DFT results

## Ca2MgRh2Sn3 [Cm]
r2SCAN results
ΔE_f: -0.67 eV/atom

## Au5RhMg2 [Pbam]
r2SCAN results
ΔE_f: -0.41 eV/atom

## Li2UI6 [P-31m]
r2SCAN+rVV10 results
ΔE_f: -1.22 eV/atom

## FeCaB [P4/nmm]
r2SCAN+rVV10 results
ΔE_f: -0.14 eV/atom

## Ag2TlCs2Br7 [I4/mmm]
r2SCAN+rVV10 results
ΔE_f: -1.05 eV/atom

## Zn9Cu2Y3 [Immm]
r2SCAN results
ΔE_f: -0.35 eV/atom

## BaCuSe2O6 [P2_1/c]
r2SCAN+U results
ΔE_f: -1.53 eV/atom

## Be2CsSbBr8 [R-3]
r2SCAN+rVV10 results
ΔE_f: -1.13 eV/atom